{"formula": "orthorhombic Ga2BPAs2", "sg": "Imm2, no. 44", "xc": "HSE06 hybrid DFT", "computed minimum direct energy gap [eV]": 1.365}
{"formula": "C10H12N2O8S2", "sg": "P-1", "xc": "HSE06+D3", "computed minimum direct energy gap [eV]": 5.208}
{"formula": "trigonal SnZr2S6", "sg": "P-3m1, no. 164", "case": "under biaxial strain of -3.6% in the (0001) plane, other dimensions fixed", "xc": "CAM-B3LYP", "computed minimum direct energy gap [eV]": 4.920}
{"formula": "orthorhombic PtSrH4", "sg": "Immm, no. 71", "case": "[001]–[100] shear strain: +2.25%", "xc": "HSE06 hybrid DFT", "computed minimum direct energy gap [eV]": 2.942, "directionally averaged hole effective mass (harmonic mean) [m₀]": 0.577, "strain energy Es [meV atom⁻¹]": 0.233, "shear stress σs [GPa]": 0.268}
{"formula": "monoclinic Tl5Br4I", "sg": "C2/m, no. 12", "xc": "DFT-LDA", "computed minimum direct energy gap [eV]": 1.918}
{"formula": "rhombohedral PtSnHfSe6", "sg": "R3, no. 146", "case": "P = 3 GPa", "xc": "HSE12", "computed minimum direct energy gap [eV]": 1.928}
{"formula": "BaNiO2", "sg": "Cmcm", "case": "+2.4% biaxial strain in the (100) plane", "xc": "DFT (PBEsol)", "computed minimum direct energy gap [eV]": 0.558}
{"formula": "tetragonal AuCuRb2I6", "sg": "I4/mmm, no. 139", "xc": "CAM-B3LYP", "computed minimum direct energy gap [eV]": 3.751}
{"formula": "orthorhombic Ni3Ti3Ge2Si", "sg": "Imm2, no. 44", "case": "fixed Ti3Pt3Ge2Si cell", "xc": "optB88-vdW", "computed minimum direct energy gap [eV]": 0.675}
{"formula": "tetragonal CO2", "sg": "P4_2/mnm, no. 136", "case": "P = 4 GPa", "xc": "r2SCAN-L", "computed minimum direct energy gap [eV]": 7.592}
{"formula": "monoclinic HfBaSb2O8", "sg": "C2/m, no. 12", "case": "-0.75% equibiaxial strain in (001)", "xc": "HSE06 hybrid DFT", "computed minimum direct energy gap [eV]": 4.440, "strain energy Es [meV atom⁻¹]": 0.950, "direction-averaged in-plane stress σip (positive for tension) [GPa]": -0.776}
{"formula": "cubic ZrBa6O8", "sg": "Fm-3m, no. 225", "case": "[110]–[001] shear strain: +6.75%", "xc": "HSE06 hybrid DFT", "computed minimum direct energy gap [eV]": 3.954, "strain energy Es [meV atom⁻¹]": 12.27, "shear stress σs [GPa]": 2.829}